We ran HSE06 on r²SCAN geometries on an O atom (bonded to 2 Ga and 1 Zn; 2.98 Å from the defect) at interstitial H (charge -1; as a hydroxyl; nearest metals Ga at 2.4 Å, Ga at 2.5 Å, Ga at 2.6 Å, Ga at 3.1 Å and Ga at 3.2 Å) in amorphous Ga-Zn mixed oxide with a molar Ga-to-Zn ratio of 5:1 (remark: such values missed their lab check; a learned potential made the glass; metals trap two of the electrons; includes a lasting rearrangement of the glass) and found that its C_Q (e²qQ/h) of ¹⁷O is 5.04 MHz.